Calculated properties

compound & space group & method & result \\
\hline
CaScAu2 & P4/mmm & r²SCAN & principal EFG component V$_{zz}$ at the Ca site 1.72 ×10²¹ V/m²; calcium electric field gradient (EFG) asymmetry parameter 0.00; magnitude of the Ca quadrupole coupling constant 1.69 MHz; highest NQR transition frequency for Ca 0.363 MHz; principal EFG component V$_{zz}$ at the Sc site -1.49 ×10²¹ V/m²; scandium electric field gradient (EFG) asymmetry parameter 0.00 \\
Ti$_2$AlB$_2$ & P4/mbm & r²SCAN & lightness in the CIE L*a*b* color space 77; CIELAB red-green coordinate a* 1; CIE 1976 b* coordinate -1; chroma in the CIE L*a*b* colour space 1 \\
NaTbGeO$_4$ & Pnma & r²SCAN & mean atoms-in-molecules (AIM) basin volume for Na 8.4 Å³; mean atoms-in-molecules (AIM) basin volume for Tb 14.5 Å³; mean atoms-in-molecules (AIM) basin volume for Ge 8.0 Å³; mean atoms-in-molecules (AIM) basin volume for O 16.7 Å³ \\
EuNbO$_3$ & Imma & r²SCAN & plasma frequency 4.19 eV; Fermi-surface rms average of v$_F$ 5.10 ×10⁵ m/s; bulk resistivity × electron mean free path 14.8 ×10⁻¹⁶ Ω m²; lowest plasma frequency ω$_p$ 4.15 eV; ħω_p (max) 4.24 eV; product of resistivity and electron mean free path along the most favourable axis 14.5 ×10⁻¹⁶ Ω m² \\
Ta$_6$Cr$_5$Mn & Immm & r²SCAN & stiffness coefficient c$_{44}$ 68.4 GPa; stiffness coefficient c$_{55}$ 125 GPa; stiffness coefficient c$_{66}$ 68.9 GPa \\
Ba2Pt3CuSi4 & P-4m2 & r²SCAN & calculated band-gap energy (incl. SOC) 0.00 eV \\
RuSe$_2$ & C2/m & r²SCAN+rVV10 shifted to the HSE06 gap & RI at 589 nm (vibration direction 5° from a) 3.18; refractive index at 589 nm nearly normal to the ab plane 4.48; n (E ∥ b, λ = 589 nm) 4.45 \\
Ti4VRh3 & I4/mmm & r²SCAN & stiffness coefficient c$_{11}$ 289 GPa; stiffness coefficient c$_{12}$ 167 GPa; stiffness coefficient c$_{13}$ 126 GPa; stiffness coefficient c$_{33}$ 339 GPa; stiffness coefficient c$_{44}$ 55.5 GPa; stiffness coefficient c$_{66}$ 88.4 GPa \\
Sr2Pt4CuGe3 & P-4m2 & r²SCAN & lightness in the CIE L*a*b* color space 76; CIELAB red-green coordinate a* 4; CIE 1976 b* coordinate 5; chroma in the CIE L*a*b* colour space 6 \\
V$_4$AlC$_2$S & P$\bar{6}$m2 & r²SCAN & shear modulus G 135 GPa; elastic modulus 328 GPa; Poisson ratio 0.21; mass density 5.15 g/cc; bulk modulus under hydrostatic loading 191 GPa; universal anisotropic index 0.14 \\
Ba$_3$SnTeS$_4$ & Cmcm & r²SCAN+rVV10 & mean net atomic charge of Ba from Bader analysis 1.49 e; mean net atomic charge of Sn from Bader analysis 1.55 e; mean net atomic charge of Te from Bader analysis -1.37 e; mean net atomic charge of S from Bader analysis -1.16 e \\
C$_5$H$_2$Cl$_2$N$_4$ & P2$_1$2$_1$2$_1$ & r²SCAN+rVV10 & m$_e$* 3.50 m0 \\